Compound  Space group  System  Theory  Atomic volume [Å³/atom]
GeSi2  I-4m2, no. 119  ε_[001] = +1.2%, uniaxial  PET-OMAD-S (machine-learned potential)  20.9
Cs2RbTlCl4  I4/mmm, no. 139  -  PBEsol  37.3